Crystal, Space group, Method, Result
monoclinic Sr(BF4)2 (strontium tetrafluoroborate), "C2/m, No. 12", r²SCAN, elastic modulus c46 -15.3 GPa
tetragonal RaPtCm2O5, "P4/mbm, No. 127", r²SCAN, EFG V_zz (Ra) -14.1 ×10²¹ V/m²; (V_xx − V_yy)/V_zz at the Ra site 0.00
trigonal Zn2RbCsSb2, "P-3m1, No. 164", r2SCAN+rVV10 shifted to the HSE06 gap, long-wavelength index of refraction 2.96; high-frequency dielectric constant 8.77; refractive index at 589 nm 3.38; birefringence Δn at long wavelengths 0.995; Δn at 589 nm 1.275; direct absorption edge (α = 1 μm⁻¹) 1.27 eV
trigonal ZnIrTi, "P-3m1, No. 164", r²SCAN, real relative permittivity (n² − k²) at 633 nm 3.7; absorptive part ε_2 of the complex permittivity for 633 nm light 27
tetragonal GaPt4Nb9, "I4/mcm, No. 140", r²SCAN, real relative permittivity (n² − k²) at 633 nm -4.1; absorptive part ε_2 of the complex permittivity for 633 nm light 32
monoclinic PdMg3Sr, "P21/m, No. 11", r²SCAN, real relative permittivity (n² − k²) at 633 nm -15; absorptive part ε_2 of the complex permittivity for 633 nm light 8.9
Sc2CrIrO8, Cmmm, HSE06, "theoretical smallest direct band-gap energy E_g,dir 1.06 eV"
tetragonal Fe2Ti3Zr, "P4/mmm, No. 123", r²SCAN, volume per atom 15.5 Å³ per atom